Calculated properties

* SnNb3Se6 [No. 182]: DFT-r2SCAN calculated band gap with spin-orbit coupling 0.00 eV
* PdCuAuIn [No. 216]: DFT-r2SCAN calculated band gap with spin-orbit coupling 0.00 eV
* Ni2PdTe6 [P-31m]: r2SCAN+rVV10 calculated band gap with spin-orbit coupling 0.00 eV
* palladium monotelluride [No. 160]: DFT-HSE06 calculated band gap with spin-orbit coupling 0.00 eV [experimental value: PdTe (NiAs type, P63/mmc): band gap 0 eV (a metal, no gap)]